rhombohedral Y₃Ni₈Zn [R3m, No. 160] by r2SCAN meta-GGA → plasma frequency 2.80 eV, Fermi velocity vF (rms) 2.64 ×10⁵ m/s, figure of merit ρ0λ 17.3 ×10⁻¹⁶ Ω m², smallest intraband plasma frequency 2.68 eV, max. plasma freq. 2.85 eV, ρ0λ along the best axis 16.9 ×10⁻¹⁶ Ω m²
tetragonal La₂Pd₄InSi₃ [P4̄m2, No. 115] by r2SCAN meta-GGA → plasma frequency 4.27 eV, Fermi velocity vF (rms) 4.93 ×10⁵ m/s, figure of merit ρ0λ 14.5 ×10⁻¹⁶ Ω m², smallest intraband plasma frequency 3.06 eV, max. plasma freq. 4.77 eV, ρ0λ along the best axis 11.5 ×10⁻¹⁶ Ω m²
tetragonal Sr₄SnRuO₈ [P4/mmm, No. 123] by r2SCAN meta-GGA → plasma frequency 1.71 eV, Fermi velocity vF (rms) 3.05 ×10⁵ m/s, figure of merit ρ0λ 59.1 ×10⁻¹⁶ Ω m², smallest intraband plasma frequency 0.02 eV, max. plasma freq. 2.09 eV, ρ0λ along the best axis 39.4 ×10⁻¹⁶ Ω m²
Ni8Al [I4/mmm] by r2SCAN meta-GGA → plasma frequency 5.40 eV, Fermi velocity vF (rms) 3.77 ×10⁵ m/s, figure of merit ρ0λ 7.95 ×10⁻¹⁶ Ω m², smallest intraband plasma frequency 5.39 eV, max. plasma freq. 5.40 eV, ρ0λ along the best axis 7.57 ×10⁻¹⁶ Ω m²